1. EtOH adsorbed on dried amorphous SiO2, with strained, exposed Si and 1.4 free OH per nm², not dissociated, surface concentration 0.69E14 cm-2: RPBE-D3//r2SCAN+rVV10 (remark: the same calculation in r2SCAN+rVV10 missed its lab check; one small patch, and a learned potential made the glass; the surface is metastable, as it has a lower form) energy of adsorption, negative when adsorption is favorable -1.20 eV
2. Si(100)-(2×1) with one NH2 and one H on each dimer (NH2 all on the same side of the row) and adsorbed SiCl4, not dissociated, surface concentration 0.85E14 cm-2: RPBE-D3//r2SCAN+rVV10 (remark: not checked against measurements) energy of adsorption, negative when adsorption is favorable -0.29 eV